DFT (r2SCAN) gives ZrNbGa6 (P4/mmm) a colour CIELAB (L*) of 78, a colour CIELAB (a*) of -3, a colour CIELAB (b*) of -4 and a colour CIELAB (C*) of 4.
r2SCAN+rVV10 gives BaAgBi (No. 187) an electrons per atom (filled shells, Bi 6p) of 4.6 and a band centre from the Fermi level (filled shells, Bi 6p) of -2.17 eV.
r2SCAN+rVV10 predicts that Rb3GePSe7 (No. 2) has an elastic constant (C11) of 32.7 GPa, an elastic constant (C12) of 7.8 GPa, an elastic constant (C13) of 7.9 GPa, an elastic constant (C22) of 24.5 GPa, an elastic constant (C23) of 15.5 GPa and an elastic constant (C33) of 27.9 GPa.
DFT (r2SCAN) predicts that Fe5Pt6Cu (Cmmm) has a plasma frequency of 5.48 eV, a rms Fermi velocity of 5.96 ×10⁵ m/s, a resistivity times mean free path of 13.1 ×10⁻¹⁶ Ω m², a lowest plasma frequency of 5.34 eV, a highest plasma frequency of 5.67 eV and a resistivity times mean free path along best axis of 11.7 ×10⁻¹⁶ Ω m².
DFT (r2SCAN) gives ScZrIrCu (F-43m) a states at Fermi level with spin-orbit coupling of 0.72 per eV per atom and a cohesive energy with spin-orbit coupling of 5.63 eV/atom.
hybrid DFT (HSE06) predicts that SrSnSe2 (No. 31) has a calculated least direct gap of 1.00 eV, a calculated band gap with spin-orbit coupling of 0.93 eV and a calculated least direct gap with spin-orbit coupling of 0.95 eV.
DFT (r2SCAN) gives K6PbO5 (I4mm) a mean electron effective mass of 0.56 electron masses.
r2SCAN+rVV10 gives Li4Tb3ErTe8 (No. 166) a distance to the next valence band of 0.00 eV.
r2SCAN+rVV10 gives C22H22O4 (P-1) a hole mass (at 33° from a) of 2.1 m_e, a hole mass (at 3° from [10−1]) of 2.4 m_e and a hole mass (at 13° from the normal to the ac plane) of 6.1 m_e.
r2SCAN+rVV10 gives vanadium diselenide (VSe2) (No. 42) a hole mass (along b) of 1.3 m_e, a hole mass (along a) of 1.5 m_e and a hole mass (along c) of 2.5 m_e.
DFT (r2SCAN) predicts that SrRu2C2 (No. 70) has a quadrupole coupling size (Ru) of 63.1 MHz, a highest NQR line (Ru) of 18.0 MHz, a field gradient Vzz (C) of -1.70 ×10²¹ V/m² and a field gradient's asymmetry (C) of 0.86.
DFT (r2SCAN) predicts that CuAg2Au2Zn (No. 26) has a mean Bader basin volume (Cu) of 12.1 Å³, a mean Bader basin volume (Ag) of 16.1 Å³, a mean Bader basin volume (Au) of 19.4 Å³ and a mean Bader basin volume (Zn) of 11.9 Å³.
DFT (r2SCAN) gives La2FeAuC (P4/mmm) a mean Bader basin volume (La) of 22.1 Å³, a mean Bader basin volume (Fe) of 17.7 Å³, a mean Bader basin volume (Au) of 31.9 Å³ and a mean Bader basin volume (C) of 14.7 Å³.
r2SCAN+rVV10 predicts that C10H20CuN2O6 (No. 14) has an electrons per atom (filled shells, C 2p) of 2.6, a band centre from the valence band top (filled shells, C 2p) of -5.64 eV, an electrons per atom (filled shells, O 2p) of 4.7 and a band centre from the valence band top (filled shells, O 2p) of -4.20 eV.
r2SCAN+rVV10 predicts that In2USnTe4 (No. 10) has a nearest neighbours (U–Te) of 3.11 Å, a nearest neighbours (Sn–Te) of 3.19 Å and a nearest neighbours (In–Te) of 3.24 Å.
r2SCAN shifted to the HSE06 gap gives BaCuInF7 (No. 15) a refractive index at long wavelengths of 1.50, an electronic permittivity of 2.24, a refractive index at 589 nm of 1.50, a birefringence at long wavelengths of 0.042, a birefringence at 589 nm of 0.044 and a Abbe number of 93.
r2SCAN+rVV10 gives Cs2Cu2ZrTe4 (C222) a hole mass (along b) of 0.60 m_e, a hole mass (along c) of 1.7 m_e and a hole mass (along a) of 1.8 m_e.
r2SCAN + spin-orbit coupling predicts that MoFe2 (No. 227) has a spin magnetisation of 1.57 T.
DFT (r2SCAN) gives MnPt5 (No. 12) an elastic constant (C11) of 348 GPa, an elastic constant (C12) of 195 GPa, an elastic constant (C13) of 174 GPa, an elastic constant (C22) of 324 GPa, an elastic constant (C23) of 175 GPa and an elastic constant (C33) of 377 GPa.
r2SCAN+rVV10 gives MgIn2SnAs4 (No. 121) a bulk modulus of 58 GPa.
DFT (r2SCAN) predicts that Ag2Zn6Ga3 (No. 2) has a density of 7.80 g/cm³.
DFT (r2SCAN) predicts that Pr3Co3Ga (No. 63) has an electrons per atom (filled shells, Pr 5d) of 2.3, a band centre from the Fermi level (filled shells, Pr 5d) of -1.84 eV, an electrons per atom (filled shells, Co 3d) of 7.8, a band centre from the Fermi level (filled shells, Co 3d) of -2.15 eV, an electrons per atom (filled shells, Ga 4s) of 1.2 and a band centre from the Fermi level (filled shells, Ga 4s) of -6.77 eV.
DFT (r2SCAN) predicts that YCr2Si2 (No. 139) has a plasma frequency of 3.10 eV, a rms Fermi velocity of 3.67 ×10⁵ m/s, a resistivity times mean free path of 20.7 ×10⁻¹⁶ Ω m², a lowest plasma frequency of 2.64 eV, a highest plasma frequency of 3.30 eV and a resistivity times mean free path along best axis of 18.9 ×10⁻¹⁶ Ω m².
DFT (r2SCAN) gives ordered Hf0.25Ti0.75O2 (No. 2) a mean electron effective mass of 8.40 electron masses.
DFT (r2SCAN) gives KAg2IrF8 (No. 10) a plasma frequency of 0.72 eV, a rms Fermi velocity of 1.65 ×10⁵ m/s, a resistivity times mean free path of 166 ×10⁻¹⁶ Ω m², a lowest plasma frequency of 0.25 eV, a highest plasma frequency of 1.13 eV and a resistivity times mean free path along best axis of 70.3 ×10⁻¹⁶ Ω m².
DFT (r2SCAN) gives CoIrGaAl (No. 216) a calculated band gap of 0.00 eV.
r2SCAN shifted to the HSE06 gap + spin-orbit coupling predicts that Tl4Y3BiS8 (R-3m) has a refractive index at 589 nm (across c) of 3.31 and a refractive index at 589 nm (along c) of 3.46.
r2SCAN+rVV10 predicts that CsAg3HfS4 (No. 215) has a calculated band gap of 1.59 eV.
DFT (r2SCAN) gives Hf6RuZn (I4/mmm) an electrons outside the atoms per formula unit of 0.23.
DFT (r2SCAN) gives FeSbTe (Pmn21) a mean Bader basin volume (Fe) of 12.8 Å³, a mean Bader basin volume (Sb) of 24.6 Å³ and a mean Bader basin volume (Te) of 26.7 Å³.
DFT (r2SCAN) gives Rh4PdPt4 (No. 139) a shear modulus of 101 GPa, a Young's modulus of 264 GPa, a Poisson ratio of 0.31, a density of 16.3 g/cm³, a hydrostatic bulk modulus of 232 GPa and a universal anisotropy index of 0.53.
DFT (r2SCAN) gives Y2CoIr4P3 (No. 115) a field gradient Vzz (Y) of -2.83 ×10²¹ V/m², a field gradient's asymmetry (Y) of 0.19, a field gradient Vzz (Co) of 5.83 ×10²¹ V/m², a field gradient's asymmetry (Co) of 0.00, a quadrupole coupling size (Co) of 59.2 MHz and a highest NQR line (Co) of 12.7 MHz.